First-principles data

At the PW91 level, CGePb<sub>2</sub> in P3m1 (remark: doubtful) shows a DOS within ~0.2 eV of E<sub>F</sub> of 0.307 states/eV per atom.

At the r2SCAN+rVV10 level, In6PAs2Sb3 in Cm (-1% biaxial strain in the (100) plane) shows a DOS within ~0.4 eV of E<sub>F</sub> of 0.387 states/eV per atom.